- AgBi4ReO10 (space group P-1), (01-1) surface: r2SCAN surface energy 0.36 J m⁻²
- Y₄O₄TeF₂ (space group R-3m): r2SCAN atomic volume 15.7 Å³ per atom
- Ti₄Pt₄Ge₃Sb (space group P-43m): r2SCAN atomic volume 18.2 Å³ per atom
- Ti₂Re (space group I4/mmm): r2SCAN maximum magnetic moment on an individual atom 0.49 μ_B, μ_0M_s 0.31 T, magnitude of the spin polarisation of the Fermi-level density of states 30 %, energetic preference for ferromagnetism over the lowest-lying alternative ordering 6 meV per magnetic atom